First-principles data

[HSE] GaInNa2Se4 (space group I-4, No. 82): average volume per atom = 28.7 Å^3/atom
[evGW0@r2SCAN] O8SSeTe2 (space group Cm, No. 8), +1% uniaxial deformation along [010]: theoretical smallest direct gap = 4.808 eV
[SevenNet-0 (machine-learned potential)] nine-layer rhombohedral BaO3Ru, +2% biaxial (0001) strain at constant perpendicular cell length: E_strained − E_unstrained = 7.720 meV atom⁻¹, direction-averaged in-plane stress σip (positive for tension) = 4.087 GPa
[LDA] Br6C2CaO6S2 (space group R-3, No. 148) (remark: doubtful: it includes the strain energy of another functional's geometry): E_f = -1.14 eV per atom
[r²SCAN] AgCNi2Ru (space group P4/mmm, No. 123): DOS near EF (about ±0.2 eV) = 1.076 states/eV per atom, Hill shear modulus = 85.34 GPa, isotropic Young's modulus in the Voigt–Reuss–Hill (VRH) scheme = 226.9 GPa, elastic stiffness coefficient c11 = 334.0 GPa, elastic stiffness coefficient c12 = 166.5 GPa, elastic stiffness coefficient c13 = 128.2 GPa
[GGA-PBEsol] AgNi2Sn (space group Ama2, No. 40), at 8 GPa: DOS near EF (about ±0.2 eV) = 0.601 states/eV per atom
[MACE-MPA-0 (machine-learned potential)] CsLaTe2 (space group P63/mmc): frequency of the lowest Γ-point optical mode (negative values denote imaginary frequencies) = 22.97 cm-1
[PBEsol+DMFT] CdNi3O4 (space group Pm-3n): largest long-lived d-shell local moment in the paramagnetic state = 1.805 Bohr magnetons, max. instantaneous d moment = 1.863 Bohr magnetons
[LC-ωPBE] Cl6LiOs (space group R-3, No. 148): theoretical bandgap = 7.17 eV
[WC] Co6Si4Ti (space group P-6m2, No. 187), at 8 GPa: DOS near EF (about ±0.4 eV) = 0.708 states/eV per atom
[SevenNet-l3i5 (machine-learned potential)] AlHf2NbO8 (space group I-4m2, No. 119), -1.6% (001) biaxial strain: E_strained − E_unstrained = 6.911 meV atom⁻¹, direction-averaged in-plane stress σip (positive for tension) = -5.701 GPa
[vdW-DF-cx+SOC] Al3Pu (space group Pm-3m, No. 221): DOS near EF (about ±0.4 eV) = 1.089 states/eV per atom, max. atomic spin moment ms = 4.638 Bohr magnetons, largest single-atom μ_orb (magnitude) = 1.933 Bohr magnetons
[MACE-MPA-0 (machine-learned potential)] As2CsS7V (space group C2, No. 5) (remark: doubtful: it relaxed to a cell whose proportions differ from the given one's by over 8%): E_f = -0.43 eV per atom
[BEEF-vdW] CoO4PtZn (space group Imma, No. 74): net magnetization = 0.42 Bohr magnetons per atom
[r2SCAN+rVV10] Br4GeMn (space group C2/m, No. 12): bulk elastic modulus = 21 GPa
[LAK] BeCd5Te6 (space group P3m1): theoretical smallest direct gap = 1.516 eV
[GGA-PBEsol] NiPt5Sb (space group P4/mmm, No. 123): density = 16.97 g/cm3, nearest-neighbor distance averaged over all atoms = 2.707 Å, unit cell dimension a = 3.839 Å, cell length c = 7.675 Å, average nearest-neighbor distance at the 8-coordinate Sb site = 2.704 Å
[PET-MAD-S 1.6 (machine-learned potential)] SSe2TeZn4 (space group R3m, No. 160): Hill shear modulus = 29.59 GPa, isotropic Young's modulus in the Voigt–Reuss–Hill (VRH) scheme = 76.08 GPa, elastic stiffness coefficient c11 = 103.7 GPa, elastic stiffness coefficient c12 = 38.98 GPa, elastic stiffness coefficient c13 = 33.28 GPa, elastic stiffness coefficient c33 = 114.2 GPa
[HSE06+D3(BJ)] Re2S2Se4W (space group Cm, No. 8) (remark: doubtful: it includes the strain energy of another functional's geometry): E_f = -0.47 eV per atom
[GGA-PBEsol] BiNb2S6 (space group C2/m, No. 12): average volume per atom = 22.6 Å^3/atom
[HSE] PdSiZr (space group P-62m, No. 189): DOS near EF (about ±0.2 eV) = 0.284 states/eV per atom
[r²SCAN] HfNF (space group R-3m): average volume per atom = 11.5 Å^3/atom
[GGA-PBEsol] ordered Hg0.2Cd0.8Te (space group R3m, No. 160): E_f = -0.33 eV per atom
[GGA-PBEsol] N3Sc2Ti (space group Cmcm, No. 63): DOS near EF (about ±0.4 eV) = 0.219 states/eV per atom, Hill shear modulus = 184.9 GPa, isotropic Young's modulus in the Voigt–Reuss–Hill (VRH) scheme = 441.3 GPa, highest Γ-point phonon frequency of the simulation cell = 589.5 cm-1, isotropic Poisson ratio (VRH) = 0.194, longitudinal sound velocity vl (polycrystalline) = 10.09 km s⁻¹
[r²SCAN] AgCu5P (space group P4/mmm, No. 123): reflectivity R(λ = 589 nm) = 59.11 %, optical constant n at 589 nm = 2.285, extinction coefficient at 589 nm = 3.400, optical constant n at 193 nm = 1.233, extinction coefficient at 193 nm = 1.615
[r²SCAN] CdMgPb2Se6Sn2 (space group C2, No. 5): unit cell dimension a = 7.322 Å, lattice parameter b = 12.64 Å, cell length c = 7.320 Å, density = 6.619 g/cm3, nearest-neighbor distance averaged over all atoms = 2.851 Å, ∠(a, c) of the conventional cell = 110.8 deg
[PET-OMat-S (machine-learned potential)] Co3Cu (space group P-6m2, No. 187), +1.6% (0001) biaxial strain: average volume per atom = 11.3 Å^3/atom
[r²SCAN] Al5AuMoW (space group Pmm2, No. 25): density = 8.410 g/cm3, nearest-neighbor distance averaged over all atoms = 2.645 Å, unit cell dimension a = 3.728 Å, lattice parameter b = 3.737 Å, cell length c = 8.669 Å, average nearest-neighbor distance at the 12-coordinate W site = 2.789 Å
[r²SCAN] L12 Fe3Pt (space group Pm-3m, No. 221), +3% uniaxial deformation along [110] (remark: doubtful: the cells may differ in a second way, such as a distortion that only some of them made, so their differences needn't come from the stated change): DOS near EF (about ±0.2 eV) = 0.624 states/eV per atom
[DD-r2SCANH] BrCl5CrCs2K (space group I4mm, No. 107): theoretical bandgap = 5.20 eV
[SevenNet-l3i5 (machine-learned potential)] UIr2 (space group Fd-3m): E_f = -0.55 eV per atom
[HSE] AgTi4 (space group R-3m, No. 166): theoretical bandgap = 0.00 eV